Calculated properties

Calculations on HfTa5Ti4Si6 (Amm2) with DFT (PBE) yield a density of states within about 0.4 eV of the Fermi energy of 0.662 states/eV per atom.